Computed values

crystal; case; theory; remark; binding energy Eb of the tungsten 4f7/2 level with respect to the Fermi energy after calibration to one experimental line [eV]; W 4f7/2 chemical shift referenced to the substrate's own W 4f7/2 line [eV]; W 4f7/2 initial-state shift vs. the substrate line [eV]; final-state term of ΔEB(W 4f7/2) relative to the substrate peak [eV]
W(110) (clean surface); "surface W atom (bonded to 10 W, and to Cl of the adsorbate; level with the adsorbate-free surface's top heavy atom; one of 2 alike) beside reacted AlMe2Cl (split into C2H6Al (on W) and Cl (on W)), at a coverage of 0.88/nm²"; r2SCAN ΔSCF on r2SCAN+rVV10 geometries; "its lab check passed, but had no case like this; other products may be lower"; 31.25; -0.14; 0.08; -0.22